With BEEF-vdW, we obtain for a tin-for-indium substitution ($\mathrm{Sn_{In}}$) in InPO$_4$ (indium(III) phosphate) [I4$_1$/amd] (1 out of 6) (remark: doubtful: it includes the strain energy of another functional's geometry) a substitution energy of 1.3 eV.
Calculations on Sb substituting for Se in Ba4SeTe3 [Cmmm] (1 in 4) with DFT-PBEsol yield a substitution energy of 2.9 eV.